Calculated properties

HSE gives substitutional C on the O site in monoclinic zirconium(IV) oxide (charge -1, spin 1/2, on the O site with 4 Zr at a mean 2.21 Å, about C1 symmetry, nucleus: Zr with 6 O at 2.10 to 2.25 Å and 1 C at 2.24 Å, 2.24 Å from the atom with the most spin) (remark: this charge is never the stable one; the isotropic part is numerically unsure by about 3 MHz; the isotropic part lacks core polarization) a principal ⁹¹Zr hyperfine value (smallest in size) of 11.2 MHz, a principal ⁹¹Zr hyperfine value (middle in size) of 11.3 MHz and a principal ⁹¹Zr hyperfine value (largest in size) of 12.9 MHz.